Computed values

Q: What does HISS give for the NiPtO<sub>3</sub> (11-20) surface [R-3] (slab thickness = 10.3 Å) (remark: not the ground state; doubtful)?
A: The electron affinity is 5.77 eV.